Computed values

Crystal & Space group & System & Method & Remark & Surface energy γ [J m⁻²] & experimental value \\
\hline
W3Ge2Si4 & C2/m, No. 12 & (010) face, 9.1 Å thick film & PET-MAD-S 1.6 (machine-learned potential) & - & 1.92 & - \\
Cd2SeTe & R3m & (11-20) surface, 8.9 Å film & PBE & doubtful: it includes the strain energy of another functional's geometry & 0.19 & - \\
ScInN2 & R-3m & (11-20) surface, 9.8 Å film & PBE & doubtful: it includes the strain energy of another functional's geometry & 1.90 & - \\
Na2Ag3Cl5 & C2/m & (010) surface, 7.9 Å film & r2SCAN & doubtful: it includes the strain energy of another functional's geometry & 0.35 & - \\
MgGeO3 & C2/m, No. 12 & (100) face, 12.4 Å thick film & revPBE & doubtful: it includes the strain energy of another functional's geometry & 0.11 & - \\
delta′-NbN & - & (11-20) face, 9.0 Å thick film & PBE & - & 2.51 & - \\
BaSn5 & P6/mmm, No. 191 & (11-20) face, 5.3 Å thick film & LDA & doubtful: it includes the strain energy of another functional's geometry & 0.52 & - \\
TaMoCN & P3m1, No. 156 & (11-20) face, 7.3 Å thick film & PBE & - & 2.61 & - \\
TiTaC2 & R-3m, No. 166 & (11-20) face, 6.2 Å thick film & PBE & doubtful: it includes the strain energy of another functional's geometry & 3.71 & - \\
dhcp Cu & - & (0001) face, 18.7 Å thick film & EAM (force field) & - & 1.22 & Cu (Fm-3m): mean surface energy = 1.78 J/m² \\
GaAlB2N4 & Cm & (010) surface, 4.2 Å film & PBE & doubtful: it includes the strain energy of another functional's geometry & 1.35 & - \\
RuCoPtNi & P4mm & (110) surface, 3.7 Å film & PBEsol & - & 2.69 & - \\
ordered In0.25Al0.75 & P63/mmc, No. 194 & (0001) face, 7.7 Å thick film & RPBE & doubtful: it includes the strain energy of another functional's geometry & 0.45 & - \\
InGaAlAs3 & Imm2, No. 44 & (100) face, 6.2 Å thick film & MACE-MPA-0 (machine-learned potential) & - & 0.54 & - \\
ordered Hf0.5Zr0.5O2 & I41/a, No. 88 & (110) face, 3.6 Å thick film & LDA & doubtful: it includes the strain energy of another functional's geometry & 1.24 & - \\
InGaPAs & R3m & (11-20) surface, 6.2 Å film & SevenNet-l3i5+D3(BJ) (machine-learned potential) & - & 0.82 & - \\
B2 FeRh & Pm-3m, No. 221 & (110) face, 10.6 Å thick film & PBE & - & 1.91 & - \\
khatyrkite (Al2Cu) & - & (100) face, 12.0 Å thick film & SevenNet-l3i5 (machine-learned potential) & - & 1.08 & - \\
rutile SnO2 & P42/mnm, No. 136 & (001) face, 8.0 Å thick film & PBEsol & - & 2.09 & - \\
Fe4Co & I4/mmm, No. 139 & (001) face, 7.0 Å thick film & PBEsol & - & 3.03 & - \\
CaF2 & Fm-3m & (311) surface, 9.7 Å film & PBE & doubtful: it includes the strain energy of another functional's geometry & 1.09 & CaF2 (Fm-3m): surface energy = 0.45 J/m² (298 K) \\
TlVO3 & Pbcm & (010) surface, 11.0 Å film & PET-MAD-S 1.6 (machine-learned potential) & - & 0.27 & - \\
CoNiGeSi & P21 & (100) surface, 9.2 Å film & PBEsol & doubtful: it includes the strain energy of another functional's geometry & 1.46 & - \\
ZrCoH3 & Cmcm & (100) surface, 5.3 Å film & PET-OMat-S (machine-learned potential) & - & 1.55 & - \\
TaW3 & Cmmm & (010) surface, 9.0 Å film & vdW-DF-C09 & doubtful: it includes the strain energy of another functional's geometry & 3.69 & - \\
ordered Ge0.5Si0.5O2 & P21/c, No. 14 & (001) face, 4.7 Å thick film & LAK & doubtful: it includes the strain energy of another functional's geometry & 1.10 & - \\
4H-Ag & - & (0001) face, 16.4 Å thick film & LDA & doubtful: it includes the strain energy of another functional's geometry & 1.17 & Ag (Fm-3m): mean surface energy = 1.14 J/m² \\
MoSi2-type AlAu2 & I4/mmm & (001) surface, 4.4 Å film & EAM (force field) & - & 1.39 & - \\
ordered Mg0.25Cd0.25Zn0.5S & Cm, No. 8 & (010) face, 5.9 Å thick film & LDA & doubtful: it includes the strain energy of another functional's geometry & 0.68 & - \\
AgCuAl2O4 & P-6m2, No. 187 & (11-20) face, 7.3 Å thick film & SevenNet-l3i5 (machine-learned potential) & - & 1.14 & - \\
CoPd & R-3m & (11-20) surface, 8.0 Å film & LDA & doubtful: it includes the strain energy of another functional's geometry & 2.45 & - \\
InAlNSb & P3m1, No. 156 & (11-20) face, 3.9 Å thick film & PBE & doubtful: it includes the strain energy of another functional's geometry & 0.16 & - \\